First-principles data

1. MgCp2 adsorbed on bare β-Ga2O3(010), molecularly adsorbed at 0.73 per nm²: r²SCAN+rVV10 (remark: partly dissociated, with a bond stretched by over 18%; the surface is metastable, as it has a lower form) shortest bond from adsorbate C to surface Ga 2.06 Å, shortest bond from adsorbate Mg to surface O 1.92 Å, largest change in Mg-C bond length on adsorption 1.250 Å, largest change in C-C bond length on adsorption -0.047 Å, largest change in C-H bond length on adsorption 0.011 Å